Computed values

layered hexagonal MgMoN2, vanadium dopant on a Mg site, 1 in 8 by PBEsol+DMFT => max. long-lived d moment (PM state) 2.797 μB, largest instantaneous d-shell moment m_inst 2.952 μB
rhombohedral vanadium tin selenide VSn2Se6 (R-3, rhombohedral), sheet, 1 layer by PBEsol+DMFT (remark: not the ground state) => max. long-lived d moment (PM state) 0.585 μB, largest instantaneous d-shell moment m_inst 1.879 μB, quasiparticle mass renormalization 1.365
NbS3-I (P-1), V substituting for Nb (site 1 of 2), 1 in 8 by PBEsol+DMFT => max. long-lived d moment (PM state) 0.145 μB, largest instantaneous d-shell moment m_inst 1.741 μB
Ba2FeTaO6 (P4/mmm) by PBEsol+DMFT (remark: not the ground state) => max. long-lived d moment (PM state) 4.605 μB, largest instantaneous d-shell moment m_inst 4.645 μB